Calculations on TaTi₅C₃ (R3) with PET-MAD-S 1.6 (machine-learned potential) yield an arithmetic mean of the Voigt and Reuss shear moduli of 44.98 GPa, a Hill-averaged Young's modulus of 123.2 GPa, an elastic stiffness constant C11 of 331.2 GPa, an elastic stiffness constant C12 of 76.66 GPa, an elastic stiffness constant C13 of 64.43 GPa and an elastic stiffness constant C33 of 340.8 GPa.